Calculated properties

β-molybdenum disilicide (P6<sub>2</sub>22), +3.6% shear, axes [1-100] and [0001] by r2SCAN → minimum optical phonon frequency ω<sub>min</sub> at the Γ point (imaginary modes negative) 199.1 cm⁻¹
Cs2PoBrCl5 (I4mm) by r2SCAN → V/N 34.5 Å3/atom
rhombohedral NiLuF<sub>6</sub> (R-3) by r2SCAN (remark: doubtful: the cell isn't fully relaxed) → ΔH<sub>f</sub> -3.09 eV/atom
BaCaPbBi (Pmmm) by r2SCAN+SOC → ΔH<sub>f</sub> -0.77 eV/atom